Computed values

Sr3CoPtO6 (R-3c), In substituting for Co, 1 in 4
functional: WC
net spin magnetic moment per cell: 8 μ_B
maximum spin magnetic moment on a single atom: 2.362 μ_B

K2NaInBr4 (P2/m), Ca substituting for Na, 1 in 4
functional: r2SCAN+rVV10
remark: doubtful: the moment doesn't fit the electron count, so bands are partly filled on this k-mesh
net spin magnetic moment per cell: 0.667 μ_B
maximum spin magnetic moment on a single atom: 0.048 μ_B

Mg2Sn2P3As (C2), Si substituting for P (site 1 of 2), 1 in 12
functional: DFT-r2SCAN
net spin magnetic moment per cell: 1 μ_B
maximum spin magnetic moment on a single atom: 0.348 μ_B

γ-indium(II) selenide, Pt_In (site 2 of 2), 1 in every 14 substituted
functional: rVV10
net spin magnetic moment per cell: 1 μ_B
maximum spin magnetic moment on a single atom: 0.352 μ_B

sodalite-type C4A3, H_O (3-fold site), 1 in every 26 substituted
functional: DFT (LDA)
remark: doubtful
net spin magnetic moment per cell: 0.209 μ_B
maximum spin magnetic moment on a single atom: 0.029 μ_B

potassium bisulfide (Cmcm), Sb_S, 1 in every 8 substituted
functional: BEEF-vdW
net spin magnetic moment per cell: 1 μ_B
maximum spin magnetic moment on a single atom: 0.309 μ_B

germanium(IV) selenide (I-42d), Pt_Ge, 1 in every 16 substituted
functional: WC
net spin magnetic moment per cell: 2 μ_B
maximum spin magnetic moment on a single atom: 0.486 μ_B

beta-iron disilicide, Ta_Fe (site 2 of 2), 1 in every 16 substituted
functional: DFT (LDA)
remark: doubtful: the moment doesn't fit the electron count, so bands are partly filled on this k-mesh
net spin magnetic moment per cell: 0.842 μ_B
maximum spin magnetic moment on a single atom: 0.284 μ_B